DFT results

the reaction Ru(acac)2(CO)2* → Ru(acac)2(CO)* + CO* on Ru(0001) precovered with 4.4 C2H5 per nm² (1.59 nm² cell, acac: acetylacetonate) was studied in optB88-vdW//rev-vdW-DF2 (remark: the same calculation in rev-vdW-DF2 missed its lab check on clean surfaces' barriers; the layer rearranges into a higher form than its reference, and a lower one may exist; the search may have missed a lower arrangement of the layer; any barrier to entering the layer is left out), where its TS energy vs. gas-phase reactant equals -1.38 eV.